DFT results

Crystal, Symmetry, Method, Result
BaPd4Ga4, "I4/m, no. 87", r2SCAN meta-GGA, "electrons per atom (filled shells, Ba 5p) 5.9; band centre from the Fermi level (filled shells, Ba 5p) -14.00 eV; electrons per atom (filled shells, Pd 4d) 9.3; band centre from the Fermi level (filled shells, Pd 4d) -3.37 eV; electrons per atom (filled shells, Ga 4s) 1.2; band centre from the Fermi level (filled shells, Ga 4s) -6.74 eV"
Hf2ZrNi2Pd2Sb4, "Pm, no. 6", HSE06 hybrid DFT, calculated band gap 0.0 eV
La4Pt3Te, P63/mmc, r2SCAN meta-GGA, mean Bader charge (La) 1.57 e; mean Bader charge (Pt) -1.67 e; mean Bader charge (Te) -1.27 e
K3Bi2V3O12, "C2/c, no. 15", r2SCAN shifted to the HSE06 gap+SOC, refractive index at long wavelengths 2.02; electronic permittivity 4.08; refractive index at 589 nm 2.09; birefringence at long wavelengths 0.039; birefringence at 589 nm 0.044; Abbe number 20
Pb2HgO2(SO4), "C2, no. 5", r2SCAN meta-GGA, formation energy -1.3 eV per atom
CaZn2In, "Pmma, no. 51", r2SCAN meta-GGA, quadrupole coupling size (In) 82.0 MHz; highest NQR line (In) 13.7 MHz
Sr3Pt7In2, R-3m, r2SCAN meta-GGA, states at the Fermi level per eV per atom of its element (Sr 4d) 0.30; states at the Fermi level per eV per atom of its element (Pt 5d) 0.36; states at the Fermi level per eV per atom of its element (In 5s) 0.071; states at the Fermi level per eV per atom of its element (In 5p) 0.49
Sc5IrAu4, "P4/mmm, no. 123", r2SCAN meta-GGA, formation energy -0.9 eV per atom
Y2Co2Si, "C2/c, no. 15", r2SCAN meta-GGA, mean spins with what they induce (Co) 0.56 μB
Hf2MoO6, P-1, r2SCAN+U, mean Bader charge (Hf) 2.72 e; mean Bader charge (Mo) 2.39 e; mean Bader charge (O) -1.30 e
YNi4Pt, "F-43m, no. 216", r2SCAN meta-GGA, calculated band gap with spin-orbit coupling 0.00 eV
CrMnPd4Ga2, P4/mmm, r2SCAN meta-GGA, formation energy -0.5 eV per atom